We ran r2SCAN meta-GGA on the (101) surface of BaMg9Pt2 (I41/amd) (remark: on the Mg side of (101), nearest to Mg) and found that its Ea(H2S* dissociation, r2SCAN) is 0.02 eV and its DFT-r2SCAN transition-state energy for bond cleavage in H2S is -0.33 eV.
We ran r2SCAN meta-GGA on Pd20Te7 (01-12) (R-3) (remark: on (01−12), next to Pd) and found that its Ea(H2S* dissociation, r2SCAN) is 0.14 eV, its H2S dissociated-state energy with the fragments next to each other (r2SCAN meta-GGA) is -1.00 eV and its DFT-r2SCAN transition-state energy for bond cleavage in H2S is -0.72 eV.